Calculated properties

DD-RSH-CAM gives Ir on In's site in zinc-blende InP (space group F-43m) a distance from the Ir atom to its nearest neighbour, P (charge +2) of 2.27 Å, a displacement of the Ir atom from the lattice site (charge +2) of 0.05 Å, a distance from the Ir atom to its nearest neighbour, P (charge +1) of 2.29 Å, a displacement of the Ir atom from the lattice site (charge +1) of 0.03 Å, a distance from the Ir atom to its nearest neighbour, P (charge 0) of 2.28 Å and a displacement of the Ir atom from the lattice site (charge 0) of 0.19 Å.